First-principles data

Calculations on free-standing 2H-WSe2 monolayer with an adsorbed Ca atom with HSE06 (remark: lacks dispersion, which matters here; not checked against measurements) yield a zero-charge defect formation energy, bulk fcc calcium reservoir of 1.39 eV. With rev-vdW-DF2, we obtain for free-standing 2H-MoSe2 monolayer with an adsorbed I atom (remark: not checked against measurements) a charge-neutral formation energy relative to the elemental solid of I of 0.75 eV. With r²SCAN+rVV10, we obtain for Nb substituting for W next to F substituting for S in free-standing single-layer 2H-WS2 (remark: not checked against measurements) a formation energy when neutral (from bcc Nb, F2 gas, bcc W and α-S) of -2.71 eV. With HSE06, we obtain for Cl on N's site beside Cl on N's site in free-standing monolayer h-BN (remark: a lower bound, as the guest's own compounds aren't counted; not checked against measurements) a formation energy of the neutral defect under B-rich conditions, with μ_Cl referenced to Cl2 gas of 2.60 eV and a formation energy of the neutral defect under N-rich conditions, with μ_Cl referenced to Cl2 gas of 7.94 eV.